Calculated properties

Compound & Case & Functional & Remark & Log10 of the rate constant of the reaction from the adsorbed state in s⁻¹ (250 °C) \\
\hline
a-SiO2 with a surface OH coverage of 4.1 per nm² & reaction MoCl5 → MoCl4* + Cl*, 1.45 nm² cell, gas at 10 Pa & transition-state theory on rev-vdW-DF2//r2SCAN+rVV10 & this method missed its lab check on sticking probabilities; one patch of a glass that a learned potential made; the slab has a lower form; with estimated vibrations & -14.9 \\
non-crystalline Si3N4 with 4.3 surface NH2 and 4.3 surface NH per square nanometer & reaction RuO4 → RuO4* (in which the surface's Si-N bond parts) at a full inhibitor layer of methanesulfonic acid (bound by MeSO3H + NH2* → CH3SO3* + NH3; 3.4 per nm²), less one molecule per cell,, 1.16 nm² cell, gas at 10 Pa & transition-state theory on HSE06-D3(BJ)//r2SCAN+rVV10 & not checked against measurements; a structure isn't fully relaxed; from a constrained structure, not a true saddle; its edge-sharing tetrahedra may be unusually reactive; one patch of a glass that a learned potential made; the slab has a lower form; with estimated vibrations & -21.7 \\